Computed values

crystal  space group  method  result
AlBAsSb  R3m, #160  PBE  density of states within about 0.2 eV of the Fermi level 0.194 states/eV per atom; mean Fermi velocity 3.904 10⁵ m/s
LiMg2  P-3m1, #164  PBE  density of states within about 0.2 eV of the Fermi level 0.438 states/eV per atom